Simulation summary

Q: What does DFT (PBEsol) give for a (0001)-oriented surface of Fe$_6$Ga in R$\bar{3}$m (17.1 Å film)?
A: The theoretical E$_{gap}$ is 0.00 eV.

Task: estimate the OFR2 result for a (010)-oriented surface of Sr$_6$Zn$_5$Al in Cmmm (16.2 Å film).
Answer: theoretical E$_{gap}$ 0.00 eV

Task: estimate the HSE12 result for a (110)-oriented surface of Zn$_2$OS in I$\bar{4}$2d (7.0 Å film).
Answer: theoretical E$_{gap}$ 3.38 eV
In experiments on ZnO0.5S0.5 (alloy), the band gap is 2.6 eV (films by pulsed laser deposition and ALD).

Task: estimate the HSE06 hybrid DFT result for Mo$_6$Cr$_7$ in R$\bar{3}$m.
Answer: theoretical E$_{gap}$ 0.00 eV

Task: estimate the rMS-RPBEl result for a (10$\bar{1}$0) thin film of ZrAuIn (about 12 Å thick (on the ordered crystal's own axes)).
Answer: theoretical E$_{gap}$ 0.00 eV

Task: estimate the HSE06 hybrid DFT result for a (001) thin film of TiGa$_2$ (about 12 Å thick).
Answer: theoretical E$_{gap}$ 0.00 eV

Q: What does r2SCAN meta-GGA give for CsVSSe$_2$ in P$\bar{1}$?
A: The theoretical E$_{gap}$ is 0.35 eV.

Q: What does HSE06+D3(BJ) give for a nanosheet of NiSeS in R$\bar{3}$m (2 layers)?
A: The theoretical E$_{gap}$ is 0.00 eV.

Task: estimate the WC result for Rb$_3$BiS$_4$ in I$\bar{4}$3m.
Answer: theoretical E$_{gap}$ 1.45 eV

Q: What does HSE06 hybrid DFT give for Sc$_6$As$_5$Se in C2/m?
A: The theoretical E$_{gap}$ is 0.00 eV.

Q: What does r2SCAN meta-GGA give for Ti$_5$N in C2/c?
A: The theoretical E$_{gap}$ is 0.00 eV.

Task: estimate the HSE06 hybrid DFT result for a (100)-oriented surface of Zn$_2$SiF$_8$ in C2/m (8.7 Å film).
Answer: theoretical E$_{gap}$ 6.40 eV

Q: What does HSE06 hybrid DFT give for BaRuZnP in P4/nmm?
A: The theoretical E$_{gap}$ is 0.00 eV.

Task: estimate the HSE06 hybrid DFT result for a (001)-oriented surface of AgCu$_3$In in P$\bar{1}$ (12.1 Å film).
Answer: theoretical E$_{gap}$ 0.00 eV

Task: estimate the HSE06 hybrid DFT result for UCu$_2$Ge$_2$ in I4/mmm.
Answer: theoretical E$_{gap}$ 0.00 eV
As measured, it has a band gap of 0 eV (ThCr2Si2 type, a metal, no gap).

Task: estimate the HISS+SOC result for a (010)-oriented surface of InGa$_4$P$_4$As in Cm (3.9 Å film).
Answer: theoretical E$_{gap}$ 2.74 eV